crystal; symmetry; case; method; remark; computed band gap [eV]; measured
C3 Nb2 Ti1; C2/m; -; SCAN+rVV10; -; 0.0; -
B1 Pt1 V1; Cmcm; (100)-oriented surface, film thickness 9.3 Å; r2SCAN; -; 0.0; -
Au1 La2 Rh2; Cmmm; -; r2SCAN; -; 0.0; -
Nb1 V2 W9; Immm; -; HSE06; -; 0.0; -
F4 Pd1; Cmce; -; r2SCAN+D3(BJ); -; 0.0; -
Zr3SSe5; P31m; sheet, 1 layer; HSEsol; -; 1.2; -
Co2 La1 Zn5; Immm; -; HSE12s; -; 0.0; -
Mg2Zr2Ti; I4/mmm; -; HSE06; -; 0.0; -
Rb2O; R-3m; (11-20) surface, 6.3 Å film; MGGAC; doubtful: the cells may differ in a second way, such as a distortion that only some of them made, so their differences needn't come from the stated change; 0.7; -
perovskite ScVO3; -; (001)-oriented surface, film thickness 5.0 Å; HSE06; -; 2.5; -
Al2 Cu4 Sc1 Ti1; I4_1/amd; (110)-oriented surface, film thickness 10.7 Å; HSE06; -; 0.0; -
Cr1 V4 W3; P4/mmm; (110)-oriented surface, film thickness 8.5 Å; HSE06; -; 0.0; -
Cd1 Hg2 S4 Zn1; I-42m; (100)-oriented surface, film thickness 8.6 Å; HSE06; -; 1.9; -
Cd3 S1 Se1 Te1; Imm2; -; PBE0; -; 2.1; -
Ta3Nb5; Im-3m; -; HSE06; -; 0.0; -
Ge1 Zr2; -; film with its surfaces parallel to the (100) planes, around 8 angstroms thick, outermost germanium swapped out for antimony; r2SCAN; -; 0.0; -
Ca6 S4 Se1 Te1; C2; -; PBEsol; -; 1.8; -
Al2 Ga1 Li3 O6; C2/m; -; GW (G0W0 from PBE); -; 7.7; -
Cr4 Fe5; I4/mmm; -; OFR2; -; 0.0; -
AgSn; I4/m; -; HSE06; -; 0.0; -
face-centered cubic Ir; -; (311)-oriented surface, film thickness 10.4 Å; HSE06; -; 0.0; bulk Ir (fcc, Fm-3m): band gap = 0 eV (a metal, no gap)
In1 Y8 Zn2; C2/m; -; HSE06; -; 0.0; -
Ge7 Ni2 Os2 Si1 Y4; Cm; -; HSEsol; -; 0.0; -
Ge2 S2 Se8 Sn3; Cm; -; LDA; -; 0.2; -
Pb1 S2 Sn1; P2_1/c; 2D sheet, 2 layers thick; HISS; -; 2.0; bulk Pb1 S2 Sn1 (Pnma): optical gap = 1.05 eV
In2Cu2BiSb; P-4m2; -; r2SCAN; -; 0.0; -
Al1 Co5 Ga4; P4/mmm; (101)-oriented surface, film thickness 11.1 Å; HSE06; -; 0.0; -
CaZnW2O8; I-4; -; HSE06; -; 4.3; -
Ba4 Br1 H1 N2; R-3m; (11-20)-oriented surface, film thickness 10.0 Å; HSE06; -; 1.6; -
C2 Ti2 V1; C2/m; -; HSE06; -; 0.0; -
AuCu4; I4/m; -; r2SCAN+SOC; -; 0.0; -
KB2PO6; P-1; -; HSE06; -; 6.9; -